DFT results

HSEsol run on Be2MgP2(11-20) slab in P-3m1, 7.3 Å film finished: calculated smallest direct gap = 2.051 eV
DFT-PBEsol run on Al5NbTi2(1 0 0) slab in I4/mmm, 3.9 Å film finished: work function = 4.2 eV
DFT-HSE06 run on Al3Co3Ti2W in Amm2 (remark: doubtful: it includes the strain energy of another functional's geometry) finished: formation energy = 0.0 eV/atom
HSE06+D3(BJ) run on NbS8Ta2W in Pmm2, As replacing S (As_S) (site 4 of 4), 1 in 32 (remark: doubtful: it includes the strain energy of another functional's geometry) finished: substitution energy = 2.6 eV
r2SCAN+rVV10 run on diindium trisulfide in R-3c, Cu replacing In (Cu_In), 1 in 12 finished: substitution energy = 2.8 eV
DFT-r2SCAN run on Ru3Pt5 in P4/mmm, (110) surface, 5.8 Å film finished: mean distance to the nearest neighbour = 2.654 Å, distance between the film's outermost nuclei = 3.806 Å, shortest distance between two atoms = 2.631 Å
DFT-PBEsol run on Ir5Mo2Pt in Amm2, Ti replacing Mo (Ti_Mo) (site 2 of 2), 1 in 8 finished: substitution energy = -2.0 eV
rVV10 run on C3NH5Br in P-1 (remark: doubtful) finished: electron effective mass = 2.39 m_e